We ran r²SCAN on ThMgCo4 in F-43m and found that its magnetic moment is 0.73 μB per atom. When CrIrO4 in P-421m is calculated with r²SCAN, the magnetic moment is 0.25 μB per atom. We ran r2SCAN+U on Tl$_2$HfF$_6$ in Fm$\bar{3}$m, cubic and found that its magnetic moment is 0.00 μB per atom. When LaMg$_3$As$_3$ in R$\bar{3}$, rhombohedral is calculated with r²SCAN, the magnetic moment is 0.00 μB per atom. We ran vdW-DF-cx on rhombohedral lead(II) zirconate in R3m, rhombohedral and found that its magnetic moment is 0.00 μB per atom. We ran r2SCAN+D4 on (AsBr3)2(As4O4S2) in C2 and found that its magnetic moment is 0.00 μB per atom. When RbNiO$_2$ in C2/m, monoclinic is calculated with r2SCAN+rVV10 (remark: the magnetic order is undecided), the magnetic moment is 0.25 μB per atom. When TaNb3O5 in I-4m2 is calculated with r²SCAN, the magnetic moment is 0.00 μB per atom.